DFT results

We ran HSE (25% exact exchange in Si, 33% in Ge) defect energies with mass action on Ge:Ga ([Ga] = 10^19.95 cm⁻³) grown at 650 °C (remark: an upper limit) and found that its log₁₀ of the charge carried by compensating defects in e per cm³ is 12.

We ran r2SCAN on WS2, doped with 10^20.4 cm⁻³ Nb, grown at 1000 °C with anion share 0.85 (remark: an upper limit) and found that its log₁₀ of the charge carried by compensating defects in e per cm³ is 12.